rhombohedral Sr3Bi2Se4Te2 (No. 166) (on the lattice of Sr3Bi2S4Te2) was studied in HSE06+D3(BJ), where its elastic constant C33 equals 96.52 GPa, its elastic constant C44 equals 59.34 GPa and its Poisson's ratio (Hill average) equals 0.279.

Within HSE, rhombohedral ordered BeZnS0.5Te1.5 (No. 160) is found to have an elastic constant C33 of 125.3 GPa, an elastic constant C44 of 30.01 GPa, a Poisson's ratio (Hill average) of 0.255, a longitudinal speed of sound in a polycrystal of 4.569 km/s, a transverse speed of sound in a polycrystal of 2.621 km/s and an elastic Debye temperature of 303.4 K.

Within r²SCAN, tetragonal ordered Ta1.5Nb1.5In (No. 107) is found to have an elastic constant C33 of 203.4 GPa, an elastic constant C44 of 81.61 GPa, a Poisson's ratio (Hill average) of 0.306, a longitudinal speed of sound in a polycrystal of 4.668 km/s, a transverse speed of sound in a polycrystal of 2.467 km/s and an elastic Debye temperature of 308.9 K.

tetragonal CdCoSe2 (cadmium cobalt selenide) (No. 115) was studied in r2SCAN+rVV10 (remark: not the ground state), where its elastic constant C33 equals 20.74 GPa, its elastic constant C44 equals 14.89 GPa, its largest spin moment on one atom equals 2.519 μB and its Poisson's ratio (Hill average) equals 0.293.

Within GGA-PBEsol, tetragonal intermetallic TaPt6Ga (No. 123) is found to have an elastic constant C33 of 358.9 GPa, an elastic constant C44 of 112.2 GPa, a Poisson's ratio (Hill average) of 0.331, a longitudinal speed of sound in a polycrystal of 4.496 km/s, a transverse speed of sound in a polycrystal of 2.259 km/s and an elastic Debye temperature of 305.0 K.

hexagonal intermetallic Pd5Mg (No. 189) was studied in r²SCAN, where its elastic constant C33 equals 235.5 GPa, its elastic constant C44 equals 42.92 GPa, its Poisson's ratio (Hill average) equals 0.362, its longitudinal speed of sound in a polycrystal equals 4.628 km/s, its transverse speed of sound in a polycrystal equals 2.150 km/s and its elastic Debye temperature equals 291.5 K.

Within r²SCAN, tetragonal ordered Sn0.125Si0.875 (No. 115) (on the lattice of GeSi7) is found to have an elastic constant C33 of 173.3 GPa, an elastic constant C44 of 73.93 GPa, a Poisson's ratio (Hill average) of 0.269, a longitudinal speed of sound in a polycrystal of 7.799 km/s, a transverse speed of sound in a polycrystal of 4.383 km/s and an elastic Debye temperature of 531.4 K.

rhombohedral CoPdGeSi3 (No. 160) was studied in r²SCAN, where its elastic constant C33 equals 146.6 GPa, its elastic constant C44 equals 50.95 GPa, its Poisson's ratio (Hill average) equals 0.384, its longitudinal speed of sound in a polycrystal equals 5.647 km/s, its transverse speed of sound in a polycrystal equals 2.450 km/s and its elastic Debye temperature equals 337.0 K.